With DFT (PBEsol), we obtain for YAl2N3 (Cmc21) (-1% uniaxial strain along [010]) an effective mass of electrons of 0.60 m_0.
Calculations on AgMo (Cmmm) (uniaxial strain ∥ [001]: +2%, transverse dimensions constant) with DFT (PBE) (remark: without LO-TO splitting) yield a top zone-centre optical mode of 182 cm-1.
Calculations on Cd6ZnSeTe6 (Cm) with DFT (PBE) yield a formation enthalpy of -0.5 eV atom⁻¹.
With HSE06 hybrid DFT, we obtain for MgMnF4 (Cmmm) (+3% uniaxial strain along [010]) a largest on-site spin moment of 4.651 Bohr magnetons.
Calculations on Zn<sub>2</sub>BaAs<sub>2</sub> (Pnma) (-3% axial strain in the [100] direction) with DFT-LDA yield a largest As–ligand distance in the first coordination shell of 2.562 Å and an average transverse strain of 0.792 %.
With rev-vdW-DF2, we obtain for GaInS<sub>2</sub> (I4/mcm) (initial symmetry I4/mcm) a mean atomic volume of 23 Å3/atom.
Calculations on Sb<sub>2</sub>S<sub>3</sub> (R-3m) with PBE+D3(BJ) (remark: doubtful: the gap is so narrow that the bands may be inverted) yield an effective mass of electrons of 0.17 m_0.
With DFT (PBE), we obtain for WVZr (Imma) (under biaxial strain of -1.5% in the (001) plane) a largest V–ligand distance in the first coordination shell of 2.657 Å and a strain along the (001) plane normal of 1.913 %.
With revTPSS, we obtain for MoW<sub>2</sub>Ge<sub>3</sub>Si<sub>3</sub> (I4mm) ((001) biaxial strain, ε<sub>∥</sub> = +2%, ε<sub>⊥</sub> = 0) (remark: doubtful: the average over energy may be far from the value at the Fermi level itself, and can even change the other way) an electronic density of states near the Fermi level (within about 0.2 eV) of 0.146 states/eV per atom.
With DFT-LDA, we obtain for LiLaSb2O7 (I-4m2) a theoretical minimum direct energy gap of 0.353 eV.
Calculations on cubic CdKF<sub>3</sub> with PBEsol0 yield a theoretical minimum direct energy gap of 7.399 eV.
Calculations on Mo<sub>5</sub>W<sub>3</sub>N<sub>8</sub> (C2/m) with PW91 (remark: doubtful: it includes the strain energy of another functional's geometry) yield a formation enthalpy of -0.4 eV atom⁻¹.